Calculated properties

K2F13 (P-1) | r2SCAN meta-GGA | heat of formation -0.81 eV/atom